Ag$_{3}$BrI$_{2}$ [Imm2, no. 44] by PET-OMAD-S (machine-learned potential) -> volume per atom 32.1 Å3/atom